DFT results

orthorhombic Cu3InSr4 (Pmm2) | r2SCAN | volume-specific absorption cross-section σ_abs/V of a small sphere in H₂O (400–700 nm): 41 μm²/μm³ | volume-specific absorption cross-section σ_abs/V of a small sphere in H₂O (700–1350 nm): 6.5 μm²/μm³
orthorhombic Ag5Ba2Ga5 (Amm2) | r2SCAN | volume-specific absorption cross-section σ_abs/V of a small sphere in H₂O (400–700 nm): 15 μm²/μm³ | volume-specific absorption cross-section σ_abs/V of a small sphere in H₂O (700–1350 nm): 4.7 μm²/μm³
SrLaAg2Ge2 (P-3m1) | r2SCAN | volume-specific absorption cross-section σ_abs/V of a small sphere in H₂O (400–700 nm): 23 μm²/μm³ | volume-specific absorption cross-section σ_abs/V of a small sphere in H₂O (700–1350 nm): 6.2 μm²/μm³
orthorhombic AgIrLa2Zn4 (Amm2) | r2SCAN | volume-specific absorption cross-section σ_abs/V of a small sphere in H₂O (400–700 nm): 17 μm²/μm³ | volume-specific absorption cross-section σ_abs/V of a small sphere in H₂O (700–1350 nm): 5.2 μm²/μm³
1T-PdS2 | r²SCAN+rVV10 | volume-specific absorption cross-section σ_abs/V of a small sphere in H₂O (400–700 nm): 12 μm²/μm³ | volume-specific absorption cross-section σ_abs/V of a small sphere in H₂O (700–1350 nm): 3.9 μm²/μm³
Mg4Pd3Cu (R-3m) | r2SCAN | volume-specific absorption cross-section σ_abs/V of a small sphere in H₂O (400–700 nm): 30 μm²/μm³ | volume-specific absorption cross-section σ_abs/V of a small sphere in H₂O (700–1350 nm): 1.2 μm²/μm³
VFe5Al4 (P4/mmm) | r2SCAN | volume-specific absorption cross-section σ_abs/V of a small sphere in H₂O (400–700 nm): 11 μm²/μm³ | volume-specific absorption cross-section σ_abs/V of a small sphere in H₂O (700–1350 nm): 4.0 μm²/μm³
La5ScZn6 (Immm) | r2SCAN | volume-specific absorption cross-section σ_abs/V of a small sphere in H₂O (400–700 nm): 18 μm²/μm³ | volume-specific absorption cross-section σ_abs/V of a small sphere in H₂O (700–1350 nm): 5.2 μm²/μm³
tetragonal Ca2Ge4PdPt3 (P-4m2) | r2SCAN | volume-specific absorption cross-section σ_abs/V of a small sphere in H₂O (400–700 nm): 31 μm²/μm³ | volume-specific absorption cross-section σ_abs/V of a small sphere in H₂O (700–1350 nm): 4.2 μm²/μm³
PdCu3Ga8 (Pm-3m) | r2SCAN | volume-specific absorption cross-section σ_abs/V of a small sphere in H₂O (400–700 nm): 9.8 μm²/μm³ | volume-specific absorption cross-section σ_abs/V of a small sphere in H₂O (700–1350 nm): 2.6 μm²/μm³
tetragonal Cr2DySi2 (I4/mmm) | r2SCAN | volume-specific absorption cross-section σ_abs/V of a small sphere in H₂O (400–700 nm): 12 μm²/μm³ | volume-specific absorption cross-section σ_abs/V of a small sphere in H₂O (700–1350 nm): 5.1 μm²/μm³
tetragonal Ca9In4N (I4/m) | r2SCAN | volume-specific absorption cross-section σ_abs/V of a small sphere in H₂O (400–700 nm): 33 μm²/μm³ | volume-specific absorption cross-section σ_abs/V of a small sphere in H₂O (700–1350 nm): 8.0 μm²/μm³
rhombohedral AlGa2Pt4Y (R-3m) | r2SCAN | volume-specific absorption cross-section σ_abs/V of a small sphere in H₂O (400–700 nm): 24 μm²/μm³ | volume-specific absorption cross-section σ_abs/V of a small sphere in H₂O (700–1350 nm): 3.5 μm²/μm³
YbFe6Ge6 (P6/mmm) | r2SCAN | volume-specific absorption cross-section σ_abs/V of a small sphere in H₂O (400–700 nm): 12 μm²/μm³ | volume-specific absorption cross-section σ_abs/V of a small sphere in H₂O (700–1350 nm): 4.4 μm²/μm³
Ta7Nb9 (Pm-3m) | r2SCAN | volume-specific absorption cross-section σ_abs/V of a small sphere in H₂O (400–700 nm): 15 μm²/μm³ | volume-specific absorption cross-section σ_abs/V of a small sphere in H₂O (700–1350 nm): 4.3 μm²/μm³
trigonal AsSb4Te7 (P-3m1) | r²SCAN+rVV10 | volume-specific absorption cross-section σ_abs/V of a small sphere in H₂O (400–700 nm): 6.6 μm²/μm³ | volume-specific absorption cross-section σ_abs/V of a small sphere in H₂O (700–1350 nm): 1.7 μm²/μm³
orthorhombic Ir5SnZr2 (Pbam) | r2SCAN | volume-specific absorption cross-section σ_abs/V of a small sphere in H₂O (400–700 nm): 7.2 μm²/μm³ | volume-specific absorption cross-section σ_abs/V of a small sphere in H₂O (700–1350 nm): 2.9 μm²/μm³
Pt2CuB (Cmcm) | r2SCAN | volume-specific absorption cross-section σ_abs/V of a small sphere in H₂O (400–700 nm): 14 μm²/μm³ | volume-specific absorption cross-section σ_abs/V of a small sphere in H₂O (700–1350 nm): 5.5 μm²/μm³
Mg6Ni2Ag (Immm) | r2SCAN | volume-specific absorption cross-section σ_abs/V of a small sphere in H₂O (400–700 nm): 13 μm²/μm³ | volume-specific absorption cross-section σ_abs/V of a small sphere in H₂O (700–1350 nm): 3.9 μm²/μm³
tetragonal CrHfIr2 (P4/mmm) | r2SCAN | volume-specific absorption cross-section σ_abs/V of a small sphere in H₂O (400–700 nm): 10 μm²/μm³ | volume-specific absorption cross-section σ_abs/V of a small sphere in H₂O (700–1350 nm): 4.5 μm²/μm³
tetragonal B2Fe2Ho (I4/mmm) | r2SCAN | volume-specific absorption cross-section σ_abs/V of a small sphere in H₂O (400–700 nm): 15 μm²/μm³ | volume-specific absorption cross-section σ_abs/V of a small sphere in H₂O (700–1350 nm): 5.8 μm²/μm³
Sr3Ni2Zn4 (C2/m) | r2SCAN | volume-specific absorption cross-section σ_abs/V of a small sphere in H₂O (400–700 nm): 24 μm²/μm³ | volume-specific absorption cross-section σ_abs/V of a small sphere in H₂O (700–1350 nm): 6.1 μm²/μm³
rhombohedral AgSrZn2 (R3m) | r2SCAN | volume-specific absorption cross-section σ_abs/V of a small sphere in H₂O (400–700 nm): 41 μm²/μm³ | volume-specific absorption cross-section σ_abs/V of a small sphere in H₂O (700–1350 nm): 4.5 μm²/μm³
tetragonal B2Co2Sm (I4/mmm) | r2SCAN | volume-specific absorption cross-section σ_abs/V of a small sphere in H₂O (400–700 nm): 20 μm²/μm³ | volume-specific absorption cross-section σ_abs/V of a small sphere in H₂O (700–1350 nm): 5.6 μm²/μm³
hexagonal CaPtZn (P-62m) | r2SCAN | volume-specific absorption cross-section σ_abs/V of a small sphere in H₂O (400–700 nm): 24 μm²/μm³ | volume-specific absorption cross-section σ_abs/V of a small sphere in H₂O (700–1350 nm): 4.8 μm²/μm³
tetragonal Ba2Ga4MgZn3 (P-4m2) | r2SCAN | volume-specific absorption cross-section σ_abs/V of a small sphere in H₂O (400–700 nm): 17 μm²/μm³ | volume-specific absorption cross-section σ_abs/V of a small sphere in H₂O (700–1350 nm): 6.8 μm²/μm³
orthorhombic Cu3LaPt2 (Cmmm) | r2SCAN | volume-specific absorption cross-section σ_abs/V of a small sphere in H₂O (400–700 nm): 16 μm²/μm³ | volume-specific absorption cross-section σ_abs/V of a small sphere in H₂O (700–1350 nm): 4.3 μm²/μm³
Ba3Sn2Bi3 (C2/m) | r²SCAN+rVV10 | volume-specific absorption cross-section σ_abs/V of a small sphere in H₂O (400–700 nm): 15 μm²/μm³ | volume-specific absorption cross-section σ_abs/V of a small sphere in H₂O (700–1350 nm): 5.8 μm²/μm³
hexagonal Pd6Sb2Si (P-62m) | r2SCAN | volume-specific absorption cross-section σ_abs/V of a small sphere in H₂O (400–700 nm): 16 μm²/μm³ | volume-specific absorption cross-section σ_abs/V of a small sphere in H₂O (700–1350 nm): 5.3 μm²/μm³
tetragonal AuCo2V2 (P4/mbm) | r2SCAN | volume-specific absorption cross-section σ_abs/V of a small sphere in H₂O (400–700 nm): 7.6 μm²/μm³ | volume-specific absorption cross-section σ_abs/V of a small sphere in H₂O (700–1350 nm): 3.4 μm²/μm³
rhombohedral CrMoV2 (R-3m) | r2SCAN | volume-specific absorption cross-section σ_abs/V of a small sphere in H₂O (400–700 nm): 8.6 μm²/μm³ | volume-specific absorption cross-section σ_abs/V of a small sphere in H₂O (700–1350 nm): 3.9 μm²/μm³
hexagonal Ga6LaY2 (P6/mmm) | r2SCAN | volume-specific absorption cross-section σ_abs/V of a small sphere in H₂O (400–700 nm): 14 μm²/μm³ | volume-specific absorption cross-section σ_abs/V of a small sphere in H₂O (700–1350 nm): 5.3 μm²/μm³